DFT results

one Mn atom on free-standing monolayer 1H-TaS2 with two S vacancies, one in each face and as close as they can be by r2SCAN+rVV10 on rev-vdW-DF2 geometries (remark: not checked against measurements; assumes that the spin changes freely; noisy, as this method makes the sheet falsely magnetic) → out-of-plane migration barrier through the layer from the landing site 2.40 eV